First-principles data

crystal; space group; case; theory; result
Cs6GaSb3; #11; temperature: 300; Boltzmann equation in PET-MAD, on a structure that the potential relaxed and DFT didn't; "coherence (tunnelling) conductivity normalised to total κL at 300 K (BTE, MLIP force constants) 32 %; four-phonon scattering rate normalized to the total rate for heat-carrying phonons at 300 K (BTE with MLP force constants) 13 %; MLIP-BTE mean free path Λ50 at 50% thermal conductivity accumulation at 300 K 9.9 nm"
TlYTe2; #166; temperature: 300; Boltzmann equation in PET-MAD, on a structure that the potential relaxed and DFT didn't; "coherence (tunnelling) conductivity normalised to total κL at 300 K (BTE, MLIP force constants) 6 %; four-phonon scattering rate normalized to the total rate for heat-carrying phonons at 300 K (BTE with MLP force constants) 18 %; MLIP-BTE mean free path Λ50 at 50% thermal conductivity accumulation at 300 K 10.7 nm"
CrVO4-type indium phosphate; #63; temperature: 300; Boltzmann equation in PET-MAD, on a structure that the potential relaxed and DFT didn't; "coherence (tunnelling) conductivity normalised to total κL at 300 K (BTE, MLIP force constants) 2 %; four-phonon scattering rate normalized to the total rate for heat-carrying phonons at 300 K (BTE with MLP force constants) 8 %; MLIP-BTE mean free path Λ50 at 50% thermal conductivity accumulation at 300 K 34.8 nm"
potassium magnesium carbonate; #166; temperature: 300; Boltzmann equation in PET-MAD, on a structure that the potential relaxed and DFT didn't; "coherence (tunnelling) conductivity normalised to total κL at 300 K (BTE, MLIP force constants) 15 %; four-phonon scattering rate normalized to the total rate for heat-carrying phonons at 300 K (BTE with MLP force constants) 33 %; MLIP-BTE mean free path Λ50 at 50% thermal conductivity accumulation at 300 K 7.0 nm; lattice contribution to the a-axis thermal conductivity at 300 K (MLFF + BTE) 3.18 W/m·K; lattice contribution to the thermal conductivity along b at 300 K (Boltzmann transport, ML interatomic potential) 3.18 W/m·K; phonon thermal conductivity along the c axis at 300 K from the BTE with an ML potential 1.91 W/m·K"